Simulation summary

When the protonolysis reaction SiF4(g) + HN(CH3)2(g) → SiF3N(CH3)2(g) + HF(g) is calculated with ωB97X-D3(BJ), the internuclear separation of the reacting Si–F bond in the first reactant is 1.57 angstrom, the Mayer bond order (MBO) of the reactive Si–F bond in the first reactant is 1.20, the Hirshfeld stockholder charge of the first reactant's silicon atom is 0.69 e, the d(H–N) of the reacting bond in the second reactant is 1.01 angstrom and the Mayer bond order of the reacting H-N bond in the second reactant is 0.98.

We ran ωB97X-D3(BJ) on the product complex of the gas-phase ligand exchange RuH(O)F3 + SiH4 → RuH2(O)F2 + SiH3F (singlet) and found that its r(Si–F) for the bond made in the reaction is 1.62 angstrom and its bond order (Mayer) of the Si–F bond formed on going from reactants to products is 0.96.